{"formula": "AlVO3", "sg": "R3c", "xc": "HSE06 hybrid DFT", "volume [Å^3/atom]": 9.3}
{"formula": "LaFeGe2O7", "sg": "C2", "case": "ion: Cu, by: interstitial, directions: 1", "xc": "a learned potential (on structures that it relaxed and DFT didn't)", "copper interstitial migration energy along the most favorable pathway (machine-learning potential) [eV]": 0.66}
{"formula": "CuBeGaSe3", "sg": "Cm", "xc": "HSE06 hybrid DFT", "heat of formation [eV per atom]": -0.71}
{"formula": "ThGeO", "sg": "Pmmm", "xc": "r2SCAN meta-GGA", "bulk modulus B [GPa]": 117}
{"formula": "BaAg₂SiS₄", "sg": "I4̄2m, no. 121", "xc": "r2SCAN meta-GGA", "electronic dielectric permittivity ε_el (r2SCAN meta-GGA)": 5.74}
{"formula": "BaMn₃(P₂O₇)₂", "sg": "P2₁/c, no. 14", "xc": "r2SCAN+U", "modulus of rigidity [GPa]": 42, "E-modulus [GPa]": 107}
{"formula": "FeAl₃O₆ (iron aluminum oxide)", "sg": "R3, no. 146", "xc": "HSE06 hybrid DFT", "remark": "the magnetic order is undecided", "net spin moment [μB/atom]": 0.00}
{"formula": "GdAcUO₆ (gadolinium actinium uranium oxide)", "sg": "P2₁/m, no. 11", "xc": "r2SCAN meta-GGA", "volume [Å^3/atom]": 14.4}
{"formula": "silver bifluoride", "sg": "Amm2, no. 38", "xc": "r2SCAN meta-GGA", "volume [Å^3/atom]": 12.9}
{"formula": "YNi₃Rh₃As₄ (yttrium nickel rhodium arsenide)", "sg": "P6̄m2, no. 187", "xc": "r2SCAN meta-GGA", "ρ_calc [g/cm³]": 9.05, "cohesive energy [eV per atom]": 4.81, "N(E_F) [per eV per atom]": 0.336}
{"formula": "Zr₂PbN (zirconium lead nitride)", "sg": "P6₃/mmc, no. 194", "case": "(101̄2)-oriented surface", "xc": "r2SCAN meta-GGA", "surface energy γ [J m⁻²]": 1.28}
{"formula": "Sc₂ZrRu₂Zn₂ intermetallic", "sg": "I4/mmm, no. 139", "xc": "GGA-PBEsol", "volume [Å^3/atom]": 16.6}
{"formula": "Ba8Ti3Ta4O24", "sg": "P-3m1", "case": "(01-11) surface", "xc": "r2SCAN meta-GGA", "surface energy γ [J m⁻²]": 0.95}
{"formula": "InClF₂", "sg": "Imma, no. 74", "xc": "HSE06 hybrid DFT", "calculated band gap [eV]": 3.18}
{"formula": "orthorhombic tin tungstate", "xc": "r2SCAN meta-GGA", "electron polaron level below the CBM [eV]": 1.11, "electron self-trapping energy [eV]": 0.25, "self-trapping energy E_ST of an electron polaron on a metal or metalloid atom [eV]": 0.25}
{"formula": "Fe₅O₆ (iron oxide)", "sg": "P1, no. 1", "xc": "r2SCAN+U+rVV10", "modulus of rigidity [GPa]": 43, "E-modulus [GPa]": 116}
{"formula": "Zr₂CTe", "sg": "P6₃/mmc, no. 194", "xc": "r2SCAN meta-GGA", "volume [Å^3/atom]": 18.2}
{"formula": "Mg₂HfTi₂CN₄", "sg": "R3m, no. 160", "xc": "GGA-PBEsol", "heat of formation [eV per atom]": -1.32}
{"formula": "ordered Hg₀.₇₅Zn₀.₂₅S", "sg": "P4̄3m, no. 215", "xc": "a fit to the RPA's screening (on r2SCAN's bands)", "inverse range of the dielectric screening [Å⁻¹]": 1.22}
{"formula": "TaO(AsO₄)", "sg": "Pnma, no. 62", "xc": "r2SCAN meta-GGA", "heat of formation [eV per atom]": -2.21}
{"formula": "Cs₂P₂S₆", "sg": "Immm, no. 71", "xc": "the study of doping limits (r2SCAN, against HSE06's band edges)", "n-type doping limit below the conduction band minimum [eV]": 0.32}
{"formula": "Ni₃CrMo₂O₁₂ (nickel chromium molybdenum oxide)", "sg": "P1̄, no. 2", "xc": "r2SCAN+D4", "volume [Å^3/atom]": 12.0}
{"formula": "Gd7Rh17", "sg": "P-43m", "case": "neutral Rh vacancy", "xc": "r2SCAN meta-GGA", "total magnetic moment change ΔM upon vacancy formation [μB]": 0.81}
{"formula": "Ba₂Sc₈ZrPd₈Sb₉S₂", "sg": "I4̄m2, no. 119", "xc": "GGA-PBEsol", "heat of formation [eV per atom]": -1.15}